Simulation summary

Compound & Symmetry & Functional & Remark & Calculated band gap on the k-point mesh, which may exceed the true gap (0 if below 0.1 eV) [eV] \\
\hline
orthorhombic Fe3 Lu2 O9 Y1 & #36 & PBE+U & - & 1.77 \\
orthorhombic Fe6 Ga6 Sc1 & #71 & DFT (PBE) & - & 0.00 \\
cubic Co2 F1 O6 Ta2 & #227 & PBE+U & - & 0.00 \\
tetragonal Co9 Eu1 Ge2 & #141 & PBE+U & - & 0.00 \\
hexagonal Ca2 Fe1 Si3 & #191 & DFT (PBE) & - & 0.00 \\
cubic Co7 Ge16 V6 & #225 & DFT (PBE) & - & 0.00 \\
tetragonal Fe1 O6 Sr2 Tl2 & #139 & r2SCAN meta-GGA & - & 0.00 \\
monoclinic Fe1 O8 Rb1 Si3 & #5 & r2SCAN meta-GGA & - & 2.78 \\
monoclinic Mn6 O12 Tl1 V1 & #12 & r2SCAN meta-GGA & - & 0.00 \\
monoclinic B2 Li2 Mn2 O7 & #11 & PBE+U & - & 0.90 \\
Pr3Ni4Ge4 & Immm & DFT (PBE) & 4f levels left out & 0.00 \\
triclinic Fe1 Mn2 O9 Sc3 & #2 & r2SCAN meta-GGA & - & 0.78 \\
trigonal Co2 Li2 O9 Ta2 & #165 & PBE+U & - & 2.10 \\
VMn2As12 & C2/c & DFT (PBE) & - & 0.00 \\
rhombohedral Ba2 O6 Te1 V1 & #166 & r2SCAN meta-GGA & - & 0.49 \\
orthorhombic Fe4 In9 Y11 & #65 & DFT (PBE) & - & 0.00 \\
orthorhombic Ba4 Co6 La2 O13 & #69 & PBE+U & - & 1.70 \\
V6Ag3O13 & C2/m & PBE+U & - & 0.25 \\
Sr3LaMn2O8 & Amm2 & PBE+U & - & 0.00 \\
orthorhombic F7 Mn1 Tl1 V1 & #63 & PBE+U & - & 1.74 \\
orthorhombic Ca5 Mn17 Sn8 & #38 & DFT (PBE) & - & 0.00 \\
Pr5Ni6In11 & Cmmm & DFT (PBE) & 4f levels left out & 0.00 \\
hexagonal Co3 Ge1 Ni2 Tb1 & #194 & DFT (PBE) & 4f levels left out & 0.00 \\
monoclinic Fe1 Mn3 Na4 O8 & #10 & PBE+U & - & 1.36 \\
cubic B6 Fe12 Ni8 Sn3 & #225 & DFT (PBE) & - & 0.00 \\
monoclinic Na1 O4 P1 V1 & #15 & r2SCAN meta-GGA & - & 2.04 \\
monoclinic Mn4 Pt3 Si1 & #5 & DFT (PBE) & - & 0.00 \\
monoclinic Cr1 Li4 O6 Ti1 & #5 & r2SCAN meta-GGA & - & 0.41 \\
monoclinic Fe5 Mo2 P6 W3 & #8 & DFT (PBE) & - & 0.00 \\
trigonal Cd1 Cu1 F6 Ni1 & #163 & r2SCAN meta-GGA & - & 0.00 \\
orthorhombic Fe4 Lu3 Sn4 & #71 & DFT (PBE) & - & 0.00 \\
tetragonal Ni1 Si1 Ta4 & #124 & DFT (PBE) & - & 0.00 \\